Computed values

At the r²SCAN level, a Cu dopant on a Pd site (next to 4 Mo and 8 Pd) in MgMoPd6 in P4/mmm, tetragonal (1-in-24 replacement) (remark: doubtful) shows an energy of substitution of 0.20 eV.

At the r²SCAN+rVV10 level, a Br dopant on a S site (5-fold site) in Mn2SnS4 in Cmmm, orthorhombic (1-in-16 replacement) (remark: doubtful: it includes the strain energy of another functional's geometry) shows an energy of substitution of 0.33 eV.

According to PBEsol, Sc substituting for Pd (site 1 of 2) in D022 TaPd3 in I4/mmm (1 in 27) has an energy of substitution of 0.70 eV.

At the MACE-MPA-0 (machine-learned potential) level, a Pt dopant on a Pd site (site 2 of 4) in HfPd9Zn2 in P4/mmm, tetragonal (1-in-36 replacement) shows an energy of substitution of -0.10 eV.

At the PBEsol level, a Ni dopant on a Pt site in MgPt2Ga in P4/mmm, tetragonal (1-in-16 replacement) shows an energy of substitution of 0.91 eV.

At the r²SCAN+rVV10 level, a Cr dopant on a Si site in zinc silicate-II (1-in-4 replacement) shows an energy of substitution of 3.43 eV.

According to PET-OMat-S (machine-learned potential), a Zn dopant on a Cu site in BaLaCuO4 in I4mm, tetragonal (1-in-5 replacement) has an energy of substitution of -1.16 eV.

At the PBEsol level, a Li dopant on a Si site in Hf3Si2 in P4/mbm, tetragonal (1-in-12 replacement) shows an energy of substitution of 3.14 eV.

At the mBEEF level, a Ta dopant on a Hf site in HfIrRhSn in I-4m2, tetragonal (1-in-8 replacement) (remark: doubtful: it includes the strain energy of another functional's geometry) shows an energy of substitution of 1.63 eV.

At the MACE-MPA-0 (machine-learned potential) level, a Si dopant on an Al site in Sc3InAl2N6 in Pmmm, orthorhombic (1-in-8 replacement) shows an energy of substitution of 1.03 eV.

At the TM level, a Ba dopant on a Rb site (next to 3 Cu, 4 K, 4 Rb and 3 Sb) in Rb3K2CuSb2 in R-3m, rhombohedral (1-in-12 replacement) (remark: doubtful: it includes the strain energy of another functional's geometry) shows an energy of substitution of 0.26 eV.

At the AM05 level, a Sn dopant on a Ge site in BaAl2Ge2 in I4/mmm, tetragonal (1-in-10 replacement) (remark: doubtful: it includes the strain energy of another functional's geometry) shows an energy of substitution of 0.46 eV.

According to r²SCAN+rVV10, a Ga dopant on a Se site (site 2 of 2) in 3R-indium monoselenide (1-in-14 replacement) has an energy of substitution of 3.27 eV.

According to PET-MAD-S 1.6 (machine-learned potential), Sn substituting for Bi in Bi2O2Te in I4/mmm (1 in 10) has an energy of substitution of 0.07 eV.

At the BEEF-vdW level, a La dopant on a Sr site in SrIrZn2 in R3m, rhombohedral (1-in-8 replacement) (remark: doubtful: it includes the strain energy of another functional's geometry) shows an energy of substitution of -0.57 eV.

According to optB88-vdW, Ti substituting for Sc in ScHf2Pt2 in P4/mbm (1 in 6) (remark: doubtful: it includes the strain energy of another functional's geometry) has an energy of substitution of 0.56 eV.

According to PBEsol, Zr substituting for Al in NiAs-type AlAs in P63/mmc (1 in 18) has an energy of substitution of -1.30 eV.

According to r²SCAN, S substituting for P in YCo2SiP in I4mm (1 in 5) (remark: doubtful) has an energy of substitution of 0.56 eV.

At the MACE-MPA-0 (machine-learned potential) level, a Lu dopant on a Sc site in scandium aluminate perovskite in Pnma, orthorhombic (1-in-8 replacement) shows an energy of substitution of -0.52 eV.

According to HSE06, a Cd dopant on a Zn site (site 5 of 7) in MgHfZn11 in P-1, triclinic (1-in-22 replacement) has an energy of substitution of 0.37 eV.

At the OFR2 level, an In dopant on a Mg site in chalcopyrite MgSnSb2 (1-in-10 replacement) (remark: doubtful: it includes the strain energy of another functional's geometry) shows an energy of substitution of 0.64 eV.

At the r²SCAN level, a Zn dopant on a Ga site (next to 3 As and 1 Sb) in In2GaAs2Sb in P1, triclinic (1-in-6 replacement) shows an energy of substitution of 0.45 eV.

At the HSE06 level, a Br dopant on a C site in Ti3AlC in R-3m, rhombohedral (1-in-7 replacement) shows an energy of substitution of 5.43 eV.

At the HSE06 level, Au substituting for Cu in La3Cu4Al4 in I-42m (1 in 12) shows an energy of substitution of -1.05 eV.

At the PBEsol level, Ag substituting for Cu (4-fold site) in MgCu5O8 in I-4m2 (1 in 10) (remark: not the ground state) shows an energy of substitution of 1.35 eV.

At the HSE06 level, a P dopant on an O site (site 4 of 4) in YScTa2O8 in C2, monoclinic (1-in-16 replacement) (remark: doubtful: it includes the strain energy of another functional's geometry) shows an energy of substitution of 7.62 eV.

At the HSE06 level, Li substituting for Mg in MgPt3 in Cmmm (1 in 8) shows an energy of substitution of 0.60 eV.

According to MACE-MPA-0 (machine-learned potential), a Co dopant on a Ru site in RuNi7 in Fm-3m, cubic (1-in-4 replacement) has an energy of substitution of -0.55 eV.

According to PBEsol, a Fe dopant on an In site in L12 Pt3In in Pm-3m, cubic (1-in-8 replacement) has an energy of substitution of 0.88 eV.

At the r²SCAN level, a P dopant on a Cu site in chalcopyrite copper aluminum disulfide in I-42d, tetragonal (1-in-8 replacement) shows an energy of substitution of 3.42 eV.

According to PBEsol, Mn substituting for Ga in D03 Fe3Ga in Fm-3m (1 in 8) has an energy of substitution of 0.82 eV.

According to PBEsol, a Lu dopant on an In site (site 1 of 2) in bixbyite indium(III) oxide (1-in-16 replacement) has an energy of substitution of -4.56 eV.